Calculated properties

Task: estimate the r²SCAN+SOC result for the chromium silicide CrSi2 [No. 123] (remark: not the ground state).
Answer: net spin moment 0.61 μB per atom

Task: estimate the GGA-PBEsol result for Ca3In2Sn intermetallic [No. 65] (remark: without LO-TO splitting).
Answer: highest optical phonon frequency at Γ 194 1/cm

Q: What does OFR2 give for Ti4Si3GeTe4 [No. 121] (remark: doubtful: it relaxed to a cell whose proportions differ from the given one's by over 8%)?
A: The V/N is 20.1 Å3/atom.

Task: estimate the r2SCAN meta-GGA result for tetragonal perovskite PbBaO3 (-1% biaxial strain parallel to (100)) (remark: doubtful: the gap is so narrow that the bands may be crossed or inverted).
Answer: theoretical bandgap energy 0.13 eV